Ta3Hf2CN4 in #8 was studied in SCAN, where its N(E) within ~0.4 eV of EF equals 0.317 states/eV per atom. Within rev-vdW-DF2, As substituting for Te in HfZrSe3Te in P3m1 (1 in 4) is found to have a N(E) within ~0.4 eV of EF of 0.247 states/eV per atom. InBN2 in Cm was studied in GGA-PBEsol, where its N(E) within ~0.4 eV of EF equals 0.041 states/eV per atom. Within GGA-PBEsol, a neutral missing Mo atom (VMo) in Mo2Ti2CN in #119 (30-site supercell) is found to have a N(E) within ~0.4 eV of EF of 0.634 states/eV per atom. In substituting for Ag in AuAg2 in P-3m1 (25% In) was studied in GGA-PBEsol, where its N(E) within ~0.4 eV of EF equals 0.291 states/eV per atom. ordered Ta0.5Nb0.5Co2 in #216 was studied in GGA-PBEsol, where its N(E) within ~0.4 eV of EF equals 1.453 states/eV per atom and its spin polarization near EF equals -5.21 %. Within GGA-PBE, Co7Zr4Si6 in #229 (remark: doubtful) is found to have a N(E) within ~0.4 eV of EF of 0.380 states/eV per atom. Within GGA-PBE, Cu substituting for Al (CuAl) in ZnAl3 in #221 (substituted fraction x = 1/24) is found to have a N(E) within ~0.4 eV of EF of 0.395 states/eV per atom. Al substituting for Sn (AlSn) (site 4 of 4) in ordered SnS1.25Te0.75 in #8 (doped with 25% aluminum) was studied in PBE+D3(BJ), where its N(E) within ~0.4 eV of EF equals 0.294 states/eV per atom. Within GGA-PBE, Mn substituting for Ni in LuNi2B2C in I4/mmm (1 in 10) is found to have a N(E) within ~0.4 eV of EF of 0.284 states/eV per atom. Within GGA-PBE, In substituting for Pd (InPd) in PdPtSi in #12 (substituted fraction x = 1/8) is found to have a N(E) within ~0.4 eV of EF of 0.476 states/eV per atom. Within GGA-PBEsol, Ti2Hf4C3N3 in #12 is found to have a N(E) within ~0.4 eV of EF of 0.263 states/eV per atom. the NiPtGe2(100) surface in #31 (thickness t = 5.4 Å) was studied in r²SCAN, where its N(E) within ~0.4 eV of EF equals 0.500 states/eV per atom. Within GGA-PBEsol, Li substituting for Ni (LiNi) (site 1 of 6) in Ni6Pt3Fe2Mn in #25 (doped with 16.7% lithium) is found to have a N(E) within ~0.4 eV of EF of 0.806 states/eV per atom, a spin polarization near EF of -25.75 %, a net spin magnetisation per cell of 13.36 μB and a maximum local spin moment of 3.352 μB. Cl substituting for S (Cl_S) (4-fold site) in V2In2O3S3 in #5 (doped with 11.1% chlorine) was studied in DFT-LDA, where its N(E) within ~0.4 eV of EF equals 0.434 states/eV per atom, its spin polarization near EF equals 58.93 %, its net spin magnetisation per cell equals 11.35 μB and its maximum local spin moment equals 1.862 μB. Within vdW-DF-C09, a neutral missing Hf atom (VHf) (site 2 of 3) in WMoZrHf3N6 in #146 (48-site supercell) is found to have a N(E) within ~0.4 eV of EF of 0.400 states/eV per atom. Ti substituting for Hf (TiHf) in C40 Sn2Hf (doped with 16.7% titanium) was studied in r2SCAN+SOC, where its N(E) within ~0.4 eV of EF equals 0.414 states/eV per atom. A neutral missing Pt atom (VPt) (site 3 of 3) in PtIrSi2 in #8 (32-site supercell) was studied in GGA-PBEsol, where its N(E) within ~0.4 eV of EF equals 0.173 states/eV per atom. Within GGA-PBE, Y2PCl3 in #123 is found to have a N(E) within ~0.4 eV of EF of 0.207 states/eV per atom. A neutral missing Pt atom (VPt) in platinum digermanide (PtGe2) in #58 (24-site supercell) was studied in GGA-PBEsol, where its N(E) within ~0.4 eV of EF equals 0.390 states/eV per atom. Within PBE+D3, BeGeAs2 in #160 is found to have a N(E) within ~0.4 eV of EF of 0.065 states/eV per atom. A neutral missing Si atom (VSi) (next to 3 Co, 1 Ni and 6 Si) in NiCo2Si6 in #164 (36-site supercell) was studied in GGA-PBEsol, where its N(E) within ~0.4 eV of EF equals 0.298 states/eV per atom. Nb2CP MAX phase was studied in r2SCAN+rVV10, where its N(E) within ~0.4 eV of EF equals 0.327 states/eV per atom. Within GGA-PBEsol, Zr substituting for Ti (ZrTi) (6-fold site) in Ti3C2Ge MAX phase (substituted fraction x = 1/24) is found to have a N(E) within ~0.4 eV of EF of 0.300 states/eV per atom.